First-principles data

Y2PdPb (P2_1/m), in the unit cell of Y2PdGe by r2SCAN meta-GGA -> mean density of states in a window of roughly ±0.2 eV centred on EF 0.289 states/eV per atom
nickel germanide (NiGe) (P6_3/mmc) by r2SCAN meta-GGA -> mean density of states in a window of roughly ±0.2 eV centred on EF 0.460 states/eV per atom, mean Fermi velocity ⟨vF⟩ 7.040 10⁵ m/s
Zr4AsSe5 (C2/m), under biaxial strain of +2.4% in the (001) plane by r2SCAN+SOC -> mean density of states in a window of roughly ±0.2 eV centred on EF 0.414 states/eV per atom
In3Se4 (R-3m), at 2 GPa by HSE06+D3(BJ) -> mean density of states in a window of roughly ±0.2 eV centred on EF 0.145 states/eV per atom
TiPt8 (I4/mmm), -1% strain applied along the [001] axis by DFT (PBEsol) -> mean density of states in a window of roughly ±0.2 eV centred on EF 0.908 states/eV per atom, energy difference ΔE with respect to the unstrained lattice 0.858 meV per atom, applied uniaxial stress (σ > 0 for tension) -1.815 GPa
HfTiSi (P4/nmm) by r2SCAN+rVV10 -> mean density of states in a window of roughly ±0.2 eV centred on EF 0.749 states/eV per atom
MgLa2CrO6 (R-3), under biaxial strain of +1.6% in the (0001) plane by r2SCAN+SOC -> mean density of states in a window of roughly ±0.2 eV centred on EF 0.515 states/eV per atom, largest single-site spin moment (m_max) 2.058 μ_B, magnitude of the largest atomic orbital magnetic moment 0.054 μ_B
In3Al2N4Sb (R3m), under 4.5 GPa by rSCAN -> mean density of states in a window of roughly ±0.2 eV centred on EF 0.128 states/eV per atom
La3RhTe2 (I4/mmm) by HSE06 hybrid DFT -> mean density of states in a window of roughly ±0.2 eV centred on EF 0.544 states/eV per atom, VRH shear modulus G 27.15 GPa, Hill Young's modulus EH 69.75 GPa, second-order elastic constant C11 78.15 GPa, second-order elastic constant C12 52.39 GPa, second-order elastic constant C13 26.19 GPa
AlB4NP4 (R3m), at 5 GPa by HSE06 hybrid DFT -> mean density of states in a window of roughly ±0.2 eV centred on EF 0.129 states/eV per atom
BaSbAs2 (C2/m) by MS-B86bl -> mean density of states in a window of roughly ±0.2 eV centred on EF 0.057 states/eV per atom
CuPtNi2Al2 (Amm2) by HSE06 hybrid DFT -> mean density of states in a window of roughly ±0.2 eV centred on EF 0.293 states/eV per atom
MoCo4Al5 (P4/mmm) by r2SCAN+SOC -> mean density of states in a window of roughly ±0.2 eV centred on EF 0.555 states/eV per atom
Sr2InBi5 (I4/mmm), started as Fmmm by HSE06 hybrid DFT -> mean density of states in a window of roughly ±0.2 eV centred on EF 0.507 states/eV per atom, total energy with respect to the I4/mmm structure 0.00 meV per atom
tetragonal TiIr by MN15-L -> mean density of states in a window of roughly ±0.2 eV centred on EF 0.920 states/eV per atom, mean Fermi velocity ⟨vF⟩ 4.430 10⁵ m/s
Ir2Ga2Sn (P-3m1) by DFT (PBEsol) -> mean density of states in a window of roughly ±0.2 eV centred on EF 0.527 states/eV per atom, VRH shear modulus G 41.91 GPa, Hill Young's modulus EH 115.8 GPa, second-order elastic constant C11 216.9 GPa, second-order elastic constant C12 112.8 GPa, second-order elastic constant C13 135.4 GPa